Simulation summary

Crystal  Theory  Remark  Result
Ru_1 on monolayer WS2  r²SCAN+rVV10  -  nearest-neighbour distance to S at the saddle point for the most facile hop 2.29 Å; adatom height at the transition state of the easiest hop, relative to the clean surface's outermost atom 1.68 Å; Bader partial charge at the lowest-barrier hop's transition state 0.34 e; absolute Hirshfeld spin moment of the adatom at the saddle point of the easiest hop 1.71 μ_B
single copper adatom on the (0001) surface of cobalt with quarter-monolayer sulfur coverage  RPBE  the added element's arrangement is assumed  nearest-neighbor S distance at the lowest-energy site 2.33 Å; adsorption height at the most stable site, measured from the clean surface's topmost atom 0.38 Å; Bader charge at the preferred adsorption site 0.39 e; abs(m_s) of the adatom from Hirshfeld partitioning, lowest-energy adsorption site 0.07 μ_B
single Ni atom adsorbed on monolayer 1T-HfS2  r²SCAN+rVV10  -  nearest-neighbor S distance at the lowest-energy site 2.16 Å; adsorption height at the most stable site, measured from the clean surface's topmost atom 0.34 Å; Bader charge at the preferred adsorption site 0.24 e; abs(m_s) of the adatom from Hirshfeld partitioning, lowest-energy adsorption site 0.00 μ_B
a single Co adatom on monolayer 1T-SnS2  r²SCAN+rVV10  may depend on the cell and k-mesh  nearest-neighbour distance to S at the saddle point for the most facile hop 2.22 Å; adatom height at the transition state of the easiest hop, relative to the clean surface's outermost atom 0.93 Å; Bader partial charge at the lowest-barrier hop's transition state 0.67 e; absolute Hirshfeld spin moment of the adatom at the saddle point of the easiest hop 1.86 μ_B
single Al adatom on monolayer MoS2 under 1.5% of biaxial tension  r²SCAN+rVV10  may depend on the cell and k-mesh  nearest-neighbor S distance at the lowest-energy site 2.56 Å; adsorption height at the most stable site, measured from the clean surface's topmost atom 1.74 Å; Bader charge at the preferred adsorption site 1.02 e; abs(m_s) of the adatom from Hirshfeld partitioning, lowest-energy adsorption site 0.01 μ_B
single ruthenium adatom on the (111) surface of iridium with quarter-monolayer sulfur coverage  r²SCAN+rVV10  functionals disagree on its spin; the added element's arrangement is assumed  nearest-neighbor S distance at the lowest-energy site 2.33 Å; adsorption height at the most stable site, measured from the clean surface's topmost atom 0.33 Å; Bader charge at the preferred adsorption site 0.46 e; abs(m_s) of the adatom from Hirshfeld partitioning, lowest-energy adsorption site 1.51 μ_B
single Ru adatom on 0.25 ML S/Ru(0001)  r²SCAN+rVV10  functionals disagree on its spin; the added element's arrangement is assumed  nearest-neighbour distance to S at the saddle point for the most facile hop 2.29 Å; adatom height at the transition state of the easiest hop, relative to the clean surface's outermost atom 0.34 Å; Bader partial charge at the lowest-barrier hop's transition state 0.31 e; absolute Hirshfeld spin moment of the adatom at the saddle point of the easiest hop 1.89 μ_B
single Cu adatom on 0.25 ML S/Cu(100)  r²SCAN+rVV10  the added element's arrangement is assumed  nearest-neighbor S distance at the lowest-energy site 2.30 Å; adsorption height at the most stable site, measured from the clean surface's topmost atom 0.28 Å; Bader charge at the preferred adsorption site 0.40 e; abs(m_s) of the adatom from Hirshfeld partitioning, lowest-energy adsorption site 0.00 μ_B